- shorted FeCAP made of (001)-oriented Pca21 Hf₀.₅Zr₀.₅O₂ and Mo(110) electrodes, 8 cation planes thick, ordered alloy, bcc Mo strained to fit the film, abrupt single-domain model, polarization counted from cubic fluorite, with 1/2 O removed and 1/2 N added for each outermost cation at its top interface, polarized toward the top interface, at the interface that the polarization points away from: r²SCAN+rVV10 (remark: not checked against measurements) areal density of O(film)–Mo(electrode) contacts 18.9 per nm², minimum O(film)–Mo(electrode) interatomic distance d_min 2.07 Å, mean interfacial bond length between film O and electrode Mo 2.19 Å, areal density of Hf(film)–Mo(electrode) contacts 12.6 per nm², minimum Hf(film)–Mo(electrode) interatomic distance d_min 2.94 Å, mean interfacial bond length between film Hf and electrode Mo 3.41 Å
- MoN/o-HfO₂/MoN stack in short circuit ((111)-oriented Pca2_1 film, Mo-terminated (0001) electrodes), 6 cation planes thick, NiAs-type MoN strained to fit the film, abrupt single-domain model, polarization counted from cubic fluorite, at the interface that the polarization points toward: r²SCAN+rVV10 (remark: not checked against measurements; the electrode is strained by up to 5.9%) areal density of O(film)–Mo(electrode) contacts 15.6 per nm², minimum O(film)–Mo(electrode) interatomic distance d_min 2.16 Å, mean interfacial bond length between film O and electrode Mo 2.28 Å, areal density of Hf(film)–Mo(electrode) contacts 35.7 per nm², minimum Hf(film)–Mo(electrode) interatomic distance d_min 2.83 Å, mean interfacial bond length between film Hf and electrode Mo 3.39 Å